DFT results

Formula & Space group & Case & Theory & Remark & Result \\
\hline
TaWSe₄ & P6̄m2 & -1% uniaxial strain along [11-20] & PBE+D3(BJ) & - & density of states within about 0.2 eV of the Fermi energy 0.430 states/eV per atom; E(ε) − E(0) 1.155 meV atom⁻¹; uniaxial stress (tension positive) -1.709 GPa \\
RhCoAl₂ & P4/mmm & +1.5% uniaxial strain along [100] & LDA & - & density of states within about 0.2 eV of the Fermi energy 0.404 states/eV per atom; mean magnitude of the group velocity on the Fermi surface 3.642 10⁵ m/s \\
TiW₃C₂N₂ & P3m1 & +1.6% uniaxial strain along [1-100] & PBEsol & - & density of states within about 0.2 eV of the Fermi energy 0.355 states/eV per atom; E(ε) − E(0) 4.031 meV atom⁻¹; uniaxial stress (tension positive) 8.669 GPa \\
GaAlNSb & R3m & at 4 GPa & LDA & - & density of states within about 0.2 eV of the Fermi energy 0.228 states/eV per atom \\
orthorhombic RuB₂ & - & -2.4% uniaxial strain along [100] & LDA & - & density of states within about 0.2 eV of the Fermi energy 0.197 states/eV per atom \\
Ge₂Al₂Te₅ & P3̄m1 & at 2 GPa & SCAN & doubtful & density of states within about 0.2 eV of the Fermi energy 0.125 states/eV per atom \\
ZrHfCN & R3m & - & LDA & - & density of states within about 0.2 eV of the Fermi energy 0.232 states/eV per atom; mean magnitude of the group velocity on the Fermi surface 8.697 10⁵ m/s \\
Sn₂Ga₂O₅ & P3̄m1 & - & vdW-DF-cx & doubtful & density of states within about 0.2 eV of the Fermi energy 0.147 states/eV per atom \\
CuCo₂AlO₄ & C2/m & -1.5% biaxial strain in the (001) plane & PBE & - & density of states within about 0.2 eV of the Fermi energy 0.340 states/eV per atom; E(ε) − E(0) 4.836 meV atom⁻¹; mean in-plane stress (negative in compression) -5.090 GPa \\
Nb₃B₄ & Immm & -3% biaxial strain in the (001) plane & PW91 & - & density of states within about 0.2 eV of the Fermi energy 0.291 states/eV per atom \\
TiRu & Pm3̄m & on the lattice of ZrRu & rSCAN & - & density of states within about 0.2 eV of the Fermi energy 0.239 states/eV per atom; mean magnitude of the group velocity on the Fermi surface 5.975 10⁵ m/s \\
SbGa₃PAs₃ & Pm & - & PBEsol & - & density of states within about 0.2 eV of the Fermi energy 0.170 states/eV per atom \\